Simulation summary

| compound | space group | functional | remark | E_vac − E_VBM (semilocal DFT) [eV] | semi-local DFT electron affinity (EA) [eV] |
|---|---|---|---|---|---|
| (010) orthorhombic BiF5 surface | Cmc21 | r²SCAN+rVV10 | the crystal distorts in a learned potential | 10.55 | 8.85 |